[r2SCAN] monoclinic Mg₂Cd₃ZnO₆ (space group P2/m), -1.5% strain applied along the [010] axis: electron effective mass = 0.21 m_e
[PBEsol] rhombohedral Li₂MgC₂O₆ (space group R3̄) (remark: doubtful): electron effective mass = 1.84 m_e
[vdW-DF-C09] monoclinic AgZn₂ScSe₄ (space group Pm): electron effective mass = 0.32 m_e
[HSEsol] triclinic C₁₈H₈B₂N₄O₄ (space group P1̄), under 2 GPa: electron effective mass = 2.01 m_e
[HLE16] monoclinic Pb₂Hg₂SeTe₃ (space group Cm): electron effective mass = 0.23 m_e
[SCAN+rVV10] tialite (Al₂TiO₅): electron effective mass = 2.57 m_e
[PBEsol] monoclinic BaSF (space group C2/m): electron effective mass = 1.57 m_e
[r2SCAN] rhombohedral NiO (space group R3̄m), -0.75% strain applied along the [11̄00] axis (remark: doubtful): electron effective mass = 1.06 m_e
[HSE06] orthorhombic K₄F₃Br (space group Pmmm): electron effective mass = 0.50 m_e
[optB88-vdW] Pb3O4 (space group Pbam): electron effective mass = 0.52 m_e
[SCAN+rVV10] Be2Mg3Se2Te3 (space group R3m), -2% biaxial strain in the (0001) plane: electron effective mass = 0.24 m_e
[HSE06] double perovskite Sr₂AlTaO₆ (space group Fm3̄m): electron effective mass = 0.78 m_e